Calculated properties

1. ZnPd₅Ni₄Ti₂ (space group #123): r2SCAN atomic volume 13.2 Å³/atom